DFT results

compound; space group; system; functional; remark; result; measured
In2Ga2Al3N7; R3m; neutral In vacancy (site 1 of 2), 42-atom cell, from the pure elements; r2SCAN+rVV10; -; E_form 5.7 eV; -
Pb5SSe3Te; Cm; Pb_Se⁰ defect (site 1 of 3), 30-atom cell, from the pure elements; HSE; doubtful: it includes the strain energy of another functional's geometry; E_form 3.1 eV; -
SrCaRuH6; F-43m; -; WC; -; "aggregate shear-wave velocity VS 3.062 km/s; θD from elastic constants 453.3 K"; -
triiron aluminide (Fe3Al); I4/mmm; -; PBEsol+SOC; -; magnetization M 1.4 Bohr magnetons per atom; Fe3Al (Fm-3m): saturation moment per atom 1.3 μB
Cu2ZnSiSe2Te2; Fmm2; neutral Te-on-Si antisite, 32-atom cell, from the pure elements; r²SCAN; doubtful: it includes the strain energy of another functional's geometry; E_form 2.1 eV; -
InAl2P2Sb; P3m1; (11-20) surface, 6.1 Å film; HSE; -; calculated minimum direct band gap 0.731 eV; -
Ta5AlSi2; I4/mcm; Ge_Si defect, 25% Ge; vdW-DF3-opt1; -; electronic density of states near the Fermi level (within about 0.4 eV) 0.303 states/eV per atom; -
PtNiCu2Al6; P3m1; -; LDA; doubtful; electronic density of states near the Fermi level (within about 0.4 eV) 0.201 states/eV per atom; -
La2NiPtO6; P21/c; (010) surface, 11.3 Å film; r²SCAN; -; surface formation energy 1.5 J/m²; -
Na3CoO2; P42/mnm; (100) surface, 13.9 Å film; SevenNet-0 (machine-learned potential); -; surface formation energy 0.4 J/m²; -
Sc6Ag5Sn; -; slab model of the (001) surface, about 7 Å thick ({110} on the underlying cubic axes), with Mg for the outermost Ag; GGA-PBEsol; -; "mean NN distance 2.915 Å; thickness between the outermost atoms 5.760 Å; nearest-neighbour separation between a substitutional atom and the host film 2.984 Å"; -
Fe6Pt3PdNi2; P4/mmm; -; mBEEF; doubtful: it includes the strain energy of another functional's geometry; ΔHf -0.3 eV atom⁻¹; -
SrCaPd4In2; P-6m2; V_Pd⁰ defect (11-fold site), 32-atom cell; HSE; -; electronic density of states near the Fermi level (within about 0.4 eV) 0.402 states/eV per atom; -
YSc4AlN6; P3m1; V_Y⁰ defect, 48-atom cell, from the pure elements; MACE-MPA-0 (machine-learned potential); -; E_form 6.3 eV; -
LaRuFeP2; I-4m2; Hf_La defect, 1 in 5; vdW-DF3-opt2; -; ΔE_sub 2.0 eV; -
rutile WO2; P42/mnm; S substituting for O, 25% S; r²SCAN; -; electronic density of states near the Fermi level (within about 0.4 eV) 0.314 states/eV per atom; -
YAuBi2; P4/mmm; Y_Bi⁰ defect, 32-atom cell; vdW-DF-cx; -; electronic density of states near the Fermi level (within about 0.4 eV) 0.443 states/eV per atom; -
Ta6FeGa2; P-62m; -; r²SCAN; -; electronic density of states near the Fermi level (within about 0.4 eV) 0.566 states/eV per atom; -
FeNb2S6; Cm; -; rVV10; -; ΔHf -1.0 eV atom⁻¹; -
Rb2SnBrCl5; I4mm; -; PET-OMat-S+D3(BJ) (machine-learned potential); -; "aggregate shear-wave velocity VS 1.451 km/s; θD from elastic constants 155.1 K"; -
Bi6Sb4SeS; C2/m; -; PET-OMat-S (machine-learned potential); -; volume per atom 31 Å³/atom; -
Ba4Se3Te; Pmmm; -; LDA; -; "VRH shear modulus G 23.52 GPa; E_VRH 59.68 GPa; Poisson's ratio (Hill) 0.269; polycrystalline longitudinal sound velocity 3.753 km/s; aggregate shear-wave velocity VS 2.111 km/s; θD from elastic constants 211.9 K"; -
LaPdAuGe2; P4/nmm; -; r²SCAN; -; "length of lattice vector a 4.439 Å; unit-cell edge length c 10.23 Å; density 9.681 g/cm³; mean NN distance 2.685 Å; min. internuclear distance 2.456 Å"; -
Sr4RhAu; P4/mmm; -; r2SCAN-L; -; electronic density of states near the Fermi level (within about 0.4 eV) 0.433 states/eV per atom; -